DFT results

Formula	Case	Functional	Remark	Result
unsupported (001) nanosheet comprising 6 cationic layers of m-Hf0.5Zr0.5O2 (P21/c)	Hf planes alternating with Zr planes, no capping or adsorbates	r²SCAN+rVV10	not checked against measurements	cation interlayer distance d_1,2, counted from the higher-vacuum-level face 2.644 angstrom; cation interlayer distance d_2,3, counted from the higher-vacuum-level face 2.633 angstrom; cation interlayer distance d_3,4, counted from the higher-vacuum-level face 2.628 angstrom; cation interlayer distance d_4,5, counted from the higher-vacuum-level face 2.634 angstrom; cation interlayer distance d_5,6, counted from the higher-vacuum-level face 2.642 angstrom
unsupported (001) nanosheet comprising 2 cationic layers of orthorhombic Pca21-ZrO2	c as the polar axis, each termination takes up 2 H2O per cell of area 27 Å², terminations named for their as-cleaved polarity	r²SCAN+rVV10	not checked against measurements; the film left that phase as it relaxed, and what it became depends on the search	cation sublattice layer spacing L1–L2 (L1 at the positive face of the polarization P) 2.701 angstrom
unsupported (111) nanosheet comprising 5 cationic layers of orthorhombic Pca21-HfO2	bulk polarization along c, pristine surfaces	r²SCAN+rVV10	not checked against measurements	cation sublattice layer spacing L1–L2 (L1 at the positive face of the polarization P) 2.943 angstrom; cation sublattice layer spacing L2–L3 (L1 at the positive face of the polarization P) 2.956 angstrom; cation sublattice layer spacing L3–L4 (L1 at the positive face of the polarization P) 2.955 angstrom; cation sublattice layer spacing L4–L5 (L1 at the positive face of the polarization P) 2.942 angstrom